Computed values

| formula | space group | case | method | remark | work function [eV] |
|---|---|---|---|---|---|
| ZrTaC2 | P4/nmm | (001) surface, 9.1 Å film | r2SCAN | doubtful | 3.15 |
| NbW | Amm2 | (110) surface, 8.3 Å film | HSE12s | - | 3.89 |
| Mg3RhCu2 | P4/mmm | (110) surface, 8.9 Å film | rev-vdW-DF2 | - | 4.19 |
| Pt2Pd7 | P-62m | (10-10) surface, 19.7 Å film | HISS | - | 5.59 |
| Sc$_4$NS | #12 | (010) facet, 6.7 Å thin film | HSE06 | - | 3.15 |
| Fe4Rh5Zn | P4/mmm | (110) surface, 8.4 Å film | PBEsol | - | 4.93 |
| BaAuGa | #198 | (001) facet, 13.8 Å thin film | PBEsol | - | 2.92 |
| cobalt diselenide | - | film with its surfaces parallel to the (100) planes, around 9 Å in thickness | LDA | - | 5.34 |
| Ta$_2$WB$_2$ | - | film with its surfaces parallel to the (100) planes, about 12 Å thick, orientation given in the ordered crystal's axes, with niobium in place of the outermost tantalum | PBEsol | - | 4.14 |
| Y$_2$Rh$_2$Au | #127 | (100) facet, 7.1 Å thin film | r2SCAN | - | 3.15 |
| TaCrGe | - | film with its surfaces parallel to the (10$\bar{1}$0) planes, about 12 Å thick, orientation given in the ordered crystal's axes, with niobium in place of the outermost tantalum | PBEsol | - | 4.38 |
| ScPt5Zn4 | P4/mmm | (101) surface, 11.4 Å film | r2SCAN+D3(BJ)+SOC | - | 4.52 |
| NbCo$_2$Te$_3$ | #11 | freestanding sheet, 2 layers thick | HSE06 | doubtful | 4.37 |
| Ti$_2$CrCo | #123 | (110) facet, 6.3 Å thin film | PBEsol | - | 4.43 |
| Pt$_2$ZnGa$_2$ | - | film with its surfaces parallel to the (100) planes, about 14 Å thick, orientation given in the ordered crystal's axes, with indium in place of the outermost gallium | PBEsol | - | 4.75 |
| Mn$_2$Ga$_5$ | - | film with its surfaces parallel to the (100) planes, thickness of about 9 Å, with substitution of the outermost Ga by In | HSE06 | doubtful | 4.03 |